a hole in corundum Ga2O3 at strains of +1% and 0% by VASP (tuned hybrid, single points) → polaron binding energy 0.706 eV, migration energy E_m 0.270 eV, photoionization energy of the trapped carrier 2.40 eV